formula	case	functional	remark	result
the gas-phase dissociation SbI3 → SbI2 + I	-	CCSD(T)//ωB97X-D3(BJ)	not checked against measurements	bond cleavage energy at 0 K 1.98 eV
diamond (carbon)	substitutional fluorine (F_{C}), defect charge +2, spin moment 1 μB, 1×10²⁰ defects per cm³, phonon-electron scattering not included	HSE06 (partly with r2SCAN force constants) + T-matrix and Boltzmann transport	the same calculation in r2SCAN missed its lab check on dopants that give free carriers; leaves out scattering by the defect's spin or reorientation; from a small supercell, whose images affect the defect strongly	lattice contribution to thermal conductivity at room temperature including boundary scattering with Lb = 20 nm 62.0 W m⁻¹ K⁻¹; lattice contribution to thermal conductivity at room temperature including boundary scattering with Lb = 100 nm 159 W m⁻¹ K⁻¹; lattice contribution to thermal conductivity at room temperature including boundary scattering with Lb = 1000 nm 296 W m⁻¹ K⁻¹